r²SCAN run on B substituting for Si at the Σ3 (112)[1-10] symmetric tilt grain boundary in fluorite CoSi2, one solute atom per 1.04 nm² (remark: not checked against measurements) finished: segregation energy from a substitutional site in bulk CoSi2 (negative if bound) (most stable site) = -0.94 eV